Computed values

[rigid-ion Morse (force field)] trigonal ordered Mg0.5Zn0.5O [P3m1], uniaxial strain ∥ [11-20]: -2.4%: volume = 11.8 Å³/atom